Calculated properties

compound	case	theory	remark	result
methylated amorphous SiO2 (a model of SiOCH), with 2.8 Si-CH3 and 1.4 OH per nm²	benzoic acid adsorbed, 1.45 nm² cell	HSE06-D3(BJ)//r2SCAN+rVV10	not checked against measurements; one patch of a glass that a learned potential made; the slab may have a lower form	energy of molecular adsorption, with negative values meaning bound -0.93 eV
a-In–Ga–Zn–O with cation ratio In:Ga:Zn = 1:1:4	In atom (bonded to 6 O; 3.32 Å from the defect) at interstitial H (charge -1; as H on metal; nearest metals Ga at 1.5 Å, In at 2.3 Å, Zn at 2.5 Å, Zn at 2.5 Å and Zn at 3.1 Å)	HSE06 on r2SCAN geometries	such values missed their lab check, which had only other elements; a learned potential made the glass; usually not the lowest form at this charge; includes a lasting rearrangement of the glass	¹¹⁵In quadrupolar coupling constant C_Q 195 MHz
bare tungsten(110)	reaction [C4H10N]* + MoCl5 → Cl* + [C4H10N]MoCl4 at a full inhibitor layer of butylamine (bound by BuNH2 → C4H10N* + ½ H2; 6.1 per nm²), 1.48 nm² surface unit cell, gas-phase pressure of 10 Pa	transition-state theory on optB88-vdW//r2SCAN+rVV10	not checked against measurements; each molecule is taken to wait as the bound ion; from a constrained structure, not a true saddle; other bonds change too; the top may be a constrained point on the way into the layer; with estimated vibrations	decadic logarithm of the reverse reaction rate constant, k in s⁻¹, at 400 °C 9.3
gas-phase reaction e + AlH(NH2) → Al(NH2) + H⁺ + 2e	-	B2GP-PLYP-D3(BJ)//ωB97X-D3(BJ)	not checked against measurements	thermodynamic energy threshold E_thr at 0 K 15.31 eV
BuNH2 adsorbed on TiN(111), with a full layer of O in the places of the next N	adsorbed without dissociation, 1.08/nm²	vdW-DF2	not checked against measurements; an idealized termination; a bond of the surface opens	binding energy to the surface (negative if bound) -1.58 eV
elementary step *NH → *H + *N on the Si/Ti-terminated (0001) surface of Ti5Si3	-	rev-vdW-DF2	this method missed its lab check; the program warned about an electronic state	Ea from the adsorbed reactant 0.95 eV
Ru thermal ALD on Ru(0001) with RuF5 as the precursor and NH3 as the co-reactant	doses: 10 Pa for 2 s then 100 Pa for 10 s, with 5 s purges	a mean-field microkinetic model on RPBE//rev-vdW-DF2 (worse than guessing on published processes)	this model missed its lab check; no growth of Ru; that may be false, as this functional puts deposition too far uphill	net GPC (Ru, 100 °C) 0.00 atoms/nm²; net GPC (Ru, 200 °C) 0.00 atoms/nm²; net GPC (Ru, 300 °C) 0.00 atoms/nm²
gallium monoarsenide	nitrogen–vacancy defect pair (N_As–V_Ga), charge -1, spin 1, about Cs symmetry, nucleus: As with 4 Ga at 2.45 to 2.48 Å, 4.08 Å from the atom with the most spin, mean of 2 alike	hybrid DFT (HSE06)	the isotropic part lacks core polarization; in a test radical the isotropic part was over 25% off the all-electron value	⁷⁵As A-tensor principal value closest to zero 1.11 MHz; ⁷⁵As hyperfine principal component A2 (ordered by magnitude) 1.66 MHz; largest-magnitude principal value of the ⁷⁵As hyperfine tensor 27.4 MHz